an As vacancy with added 2 F near the interface of Al2O3 on As-terminated GaAs(001), 0.7 Å into the GaAs from interface 1, the upper As-terminated (001) face of GaAs against Al2O3 by DFT-r2SCAN (remark: one site in one model; shallow levels aren't counted; includes a wider rearrangement of the stack; the defect moves or rebonds away from this site) -> most stable defect charge state with the Fermi energy at the valence-band maximum of GaAs 1 e, q (E_F at GaAs CBM) -1 e